DFT results

Q: What does r2SCAN+D3(BJ) give for Al_Ga (site 1 of 3) in As₂Ga₃In₃Sb₄ (space group Pmm2, no. 25) (sublattice concentration 1/6)?
A: The ΔE_sub is -0.04 eV.

Q: What does vdW-DF-cx give for K substituting for Sr (12-fold site) in Sr3In11 (space group C2/m) (1 in 6) (remark: doubtful: it includes the strain energy of another functional's geometry)?
A: The ΔE_sub is 1.05 eV.

Task: estimate the r2SCAN+rVV10 result for Ge_Si (site 2 of 2) in 4H-CSi (sublattice concentration 1/16).
Answer: ΔE_sub 1.38 eV

Q: What does MS-B86bl give for Bi_Se in 1T-Se₂Sn (sublattice concentration 1/18) (remark: doubtful: it includes the strain energy of another functional's geometry)?
A: The ΔE_sub is 1.62 eV.